Formula & Case & Functional & Remark & log10 of net reaction events per site per second at 250 °C, disregarding competing reactions & log10 of net reaction events per site per second at 400 °C, disregarding competing reactions & log10 of net reaction events per site per second at 550 °C, disregarding competing reactions \\
\hline
amorphous SiO$_2$ surface bearing 4.1 OH groups per nm² & reaction O-[C4H12NSi]* + MoF6 → O-MoF5* + [C4H12NSi]F at a full inhibitor layer of bis(dimethylamino)dimethylsilane (bound by SiMe2(NMe2)2 + H* → SiC4H12N* + C2H7N; 2.1 per nm²), less one molecule per cell,, A = 1.45 nm², P = 10 Pa & transition-state theory on HSE06-D3(BJ)//r2SCAN+rVV10 & not checked against measurements; its electronic state is in doubt; one patch of a glass that a learned potential made; the reference layer relaxed to a lower form; the slab has a lower form; with estimated vibrations & -17.2 & -13.3 & -10.7 \\